Computed values

TlReOCl4 [C2/m] by HSE06 => largest unsigned sphere-projected magnetic moment among rhenium sites 0.77 Bohr magnetons, largest unsigned sphere-projected magnetic moment among oxygen sites 0.21 Bohr magnetons
PbCd2CoF8 [P2/m] by HSE06 => largest unsigned sphere-projected magnetic moment among cobalt sites 2.72 Bohr magnetons
Rb2Ce3S6 [C2/m] by HSE06 => largest unsigned sphere-projected magnetic moment among cerium sites 0.98 Bohr magnetons
NiFeO3 [R3] by HSE06 => largest unsigned sphere-projected magnetic moment among iron sites 3.92 Bohr magnetons, largest unsigned sphere-projected magnetic moment among nickel sites 1.67 Bohr magnetons
KCuHF6 [P1] by HSE06 => largest unsigned sphere-projected magnetic moment among copper sites 0.63 Bohr magnetons, largest unsigned sphere-projected magnetic moment among fluorine sites 0.14 Bohr magnetons
CoP2O7 [P-1] by HSE06 => largest unsigned sphere-projected magnetic moment among cobalt sites 0.95 Bohr magnetons
CsCeBr4 [Cmcm] by HSE06 => largest unsigned sphere-projected magnetic moment among cerium sites 0.99 Bohr magnetons
BiFeIn2O6 [R3] by HSE06 => largest unsigned sphere-projected magnetic moment among iron sites 4.05 Bohr magnetons, largest unsigned sphere-projected magnetic moment among oxygen sites 0.10 Bohr magnetons
CoTcCl6 [C2/m] by HSE06 => largest unsigned sphere-projected magnetic moment among cobalt sites 2.67 Bohr magnetons, largest unsigned sphere-projected magnetic moment among technetium sites 2.12 Bohr magnetons
RbPtH2Cl8 [P-1] by HSE06 => largest unsigned sphere-projected magnetic moment among chlorine sites 0.34 Bohr magnetons
Co4B2S6O25 [P-1] by HSE06 => largest unsigned sphere-projected magnetic moment among cobalt sites 2.65 Bohr magnetons
MnGa2I2Br6 [C2/m] by HSE06 => largest unsigned sphere-projected magnetic moment among manganese sites 4.55 Bohr magnetons
LiFeGaF6 [P42nm] by HSE06 => largest unsigned sphere-projected magnetic moment among iron sites 3.48 Bohr magnetons
Ag3IrI2F6 [C2/m] by HSE06 => largest unsigned sphere-projected magnetic moment among iridium sites 0.87 Bohr magnetons, largest unsigned sphere-projected magnetic moment among fluorine sites 0.12 Bohr magnetons
Ba2InTiS5 [Cmc21] by HSE06 => largest unsigned sphere-projected magnetic moment among titanium sites 0.80 Bohr magnetons
K2Mn3V2O8(OH)2 [C2/m] by HSE06 => largest unsigned sphere-projected magnetic moment among manganese sites 4.20 Bohr magnetons